Computed values

1. MgHg2Zn2Se5 (C2221): PET-OMat-S (machine-learned potential) energy of formation -0.6 eV/atom
2. In₆Te₂S (C2/m, No. 12): vdW-DF-C09 (remark: doubtful: it includes the strain energy of another functional's geometry) energy of formation -0.3 eV/atom
3. NbSn₂S₆ (niobium tin sulfide) (R3̄, No. 148): r2SCAN+rVV10 energy of formation -0.8 eV/atom
4. Y2In2SeS5 (Cm): optB88-vdW (remark: doubtful: it includes the strain energy of another functional's geometry) energy of formation -1.5 eV/atom
5. Hf2Cr3Fe (R-3m): PBEsol energy of formation -0.2 eV/atom
6. Mn₂FePb₃ intermetallic (Cmmm, No. 65): PET-OMat-S (machine-learned potential) energy of formation 0.3 eV/atom
7. Ti₃Rh intermetallic (Cmcm, No. 63): PBEsol energy of formation -0.5 eV/atom
8. Pb₂MgSnTe₄ (lead magnesium tin telluride) (R3m, No. 160): PBEsol energy of formation -0.5 eV/atom
9. YScZr₆Cu₄ intermetallic (I4mm, No. 107): r2SCAN+SOC energy of formation -0.1 eV/atom
10. Hf₄Si₂CP (P3̄m1, No. 164): r²SCAN energy of formation -0.8 eV/atom
11. FeCu₃Ni₃ intermetallic (R3m, No. 160): PET-OMat-S (machine-learned potential) energy of formation 0.0 eV/atom
12. Cd2Be3Te5 (I-4m2): r²SCAN energy of formation -0.4 eV/atom
13. BeO₂ (beryllium oxide) (Pa3̄, No. 205): TM energy of formation -1.5 eV/atom
14. La₃Si₂C₂ (I4/mmm, No. 139): HSE06 energy of formation -0.4 eV/atom
15. C₇H₄I₂Se (P2₁/m, No. 11): MS-PBEl (remark: doubtful: it includes the strain energy of another functional's geometry) energy of formation 0.2 eV/atom
16. RuPt₄Zn intermetallic (P4/mmm, No. 123): SOGGA11 energy of formation -0.2 eV/atom
17. CdPtSi (cadmium platinum silicide) (Pnma, No. 62): r²SCAN energy of formation -0.4 eV/atom
18. Hf2PdP (Cmcm): LDA (remark: doubtful: it includes the strain energy of another functional's geometry) energy of formation -0.9 eV/atom
19. Ba₂FeF₆ (barium iron fluoride) (I4/mmm, No. 139): r²SCAN energy of formation -3.6 eV/atom
20. NiAgCuAl intermetallic (Pmmm, No. 47): PBEsol energy of formation -0.2 eV/atom
21. CdCr2Te4 (Fd-3m): r²SCAN (remark: doubtful: it includes the strain energy of another functional's geometry) energy of formation -0.5 eV/atom
22. In₂CoSn intermetallic (F4̄3m, No. 216): AM05 (remark: doubtful: it includes the strain energy of another functional's geometry) energy of formation 0.5 eV/atom
23. TaMnPt₂ intermetallic (I4/mmm, No. 139): RPA@PBEsol (remark: doubtful: it includes the strain energy of another functional's geometry) energy of formation -0.7 eV/atom
24. Al2Ga2STe5 (Cm): SevenNet-l3i5 (machine-learned potential) energy of formation -0.5 eV/atom
25. LaCeCu₂Si₂ (lanthanum cerium copper silicide) (P3̄m1, No. 164): r²SCAN energy of formation -0.7 eV/atom
26. Al₂TaNbO₈ (aluminum tantalum niobium oxide) (P2, No. 3): LDA (remark: doubtful: it includes the strain energy of another functional's geometry) energy of formation -3.3 eV/atom
27. Ga₂In₃N₂Sb₃ (C2, No. 5): r²SCAN energy of formation -0.1 eV/atom
28. PtRu₃Zr₂Si₂Ge (Amm2, No. 38): r²SCAN energy of formation -0.8 eV/atom
29. CsMnBr3 (Pm-3m): PET-OMat-S (machine-learned potential) energy of formation -1.3 eV/atom
30. Ba₄MgO₅ (barium magnesium oxide) (I4/m, No. 87): rSCAN energy of formation -2.6 eV/atom
31. Rb3CrS4 (I-43m): SevenNet-l3i5 (machine-learned potential) energy of formation -0.9 eV/atom
32. CaCu₂Ga intermetallic (R3̄m, No. 166): optB86b-vdW energy of formation -0.3 eV/atom